crystal, space group, case, functional, Bader charge of Ge (ground state) [e], change in the Bader charge of Ge (from the perfect crystal) [e]
diamond-cubic germanium, Fd-3m, "As–As defect pair (As_Ge–As_Ge), at the measured lattice, charge 0, atom: Ge with 3 Ge at 2.44 to 2.46 Å and 1 As at 2.47 Å, 2.5 Å from the defect", r²SCAN, 0.10, 0.10